r2SCAN gives cubic W [Im-3m, #229] (fully relaxed (112)[-1-11] shear deformation) a d(W–W) (most elongated W–W bond, shear strain γ = 0%) of 3.167 Å, a d(W–W) (most elongated W–W bond, shear strain γ = 1.4%) of 3.187 Å, a d(W–W) (most elongated W–W bond, shear strain γ = 3.5%) of 3.219 Å, a d(W–W) (most elongated W–W bond, shear strain γ = 7%) of 3.275 Å, a d(W–W) (most elongated W–W bond, shear strain γ = 10.5%) of 3.335 Å and a d(W–W) (most elongated W–W bond, shear strain γ = 14%) of 3.397 Å.